[HSE06+D3(BJ)] V_O with NH added near the interface between amorphous HfO2 and monolayer WS2, depth in a-HfO2 = 1.1 Å, relative to interface 1 (remark: one site in one model; the defect moves or rebonds away from this site; a lower structure may be missing; not checked against measurements): passivation reaction energy (negative if exothermic) exchanging atoms with N2 molecules and H2 molecules (Fermi level at mid-gap of monolayer WS2) = 0.72 eV, passivation reaction energy (negative if exothermic) from NH3, releasing H2 (Fermi level at mid-gap of monolayer WS2) = 1.83 eV